Calculated properties

According to RS-DDH, IrKCs$_2$H$_6$ [Fm$\bar{3}$m] has a theoretical largest energy gap near the Fermi level of 4.877 eV and a theoretical highest occupied to lowest unoccupied eigenvalue gap of 4.877 eV.
According to r²SCAN, the (010) surface of Ta5Pt [Cmmm] (6.7 Å film) has a workfunction of 4.69 eV.
At the r²SCAN level, the (11$\bar{2}$0) face of CuNiCo$_4$ [P3m1] (6.1 Å slab) shows a workfunction of 4.45 eV.
According to BEEF-vdW, the (010) face of PdTa$_5$ [Cmmm] (20.2 Å slab) has a density of electronic states g(E) within roughly 0.2 eV on either side of the Fermi level of 1.029 states/eV per atom.
At the HISS level, the (110) face of Co$_2$NbMg [Fm$\bar{3}$m] (6.3 Å slab) shows a net spin moment of 0.50 μB/atom.
According to LDA, the neutral Va$_{Te}$ defect (site 2 of 4) in a sheet of ReTe$_2$ (periodic cell with 36 atoms) (remark: doubtful) has an electron affinity (EA) of 4.19 eV.
At the HISS level, the (11$\bar{2}$0) face of CoSnMgF$_6$ [P312] (10.6 Å slab) shows a theoretical energy gap of 5.73 eV.
At the HSE06 level, O substituting for N (site 1 of 5) in ScInAl2N4 [R-3m] (4.17% O) shows a theoretical largest energy gap near the Fermi level of 2.388 eV and a theoretical highest occupied to lowest unoccupied eigenvalue gap of 0.000 eV.
At the HSE06 level, a thin (110)-oriented layer of GaNiTa (approximately 12 Å thick, with In on the outermost Ga sites) shows a workfunction of 4.17 eV.
At the r²SCAN level, Y₂MnSe₂S₂ [Imma] (remark: doubtful: it includes the strain energy of another functional's geometry) shows a ΔH$_{mix}$ relative to Y$_2$MnS$_4$ (Fd$\bar{3}$m) and Y$_2$MnSe$_4$ (Fd$\bar{3}$m) of 5.504 meV/atom.
According to r²SCAN, the neutral He$_{i}$ defect in ZrMnO$_3$ [R3c] (40-atom supercell, referenced to the pure elements) has a formation enthalpy of 1.06 eV.
According to HSE06, B3 BeSe has a theoretical largest energy gap near the Fermi level of 3.525 eV and a theoretical highest occupied to lowest unoccupied eigenvalue gap of 3.525 eV. Measurements on BeSe (F-43m) find a band gap of 4.0 eV.
At the GW (G₀W₀@r2SCAN) level, FeNaSO$_4$F [P$\bar{1}$] shows a theoretical highest occupied to lowest unoccupied eigenvalue gap of 4.991 eV.
According to LDA, a neutral H interstitial in Al2PAs [P1] (32-atom cell, from the pure elements) (remark: doubtful: it includes the strain energy of another functional's geometry) has a formation enthalpy of 1.78 eV.
According to HSE06, Bi substituting for Se in Zn3Se2Te [I-4m2] (1 in 10) has a theoretical largest energy gap near the Fermi level of 0.748 eV, a theoretical highest occupied to lowest unoccupied eigenvalue gap of 0.366 eV, a net spin magnetic moment per cell of 1 Bohr magnetons and a largest atomic spin magnetic moment of 0.261 Bohr magnetons.
According to r²SCAN, the (11$\bar{2}$0) face of Sc$_2$N [P6$_3$mc] (6.4 Å slab) has an average distance from each atom to its closest neighbor of 2.084 Å, a vertical distance between the film's topmost and bottommost nuclei of 4.864 Å and a shortest interatomic contact of 2.018 Å.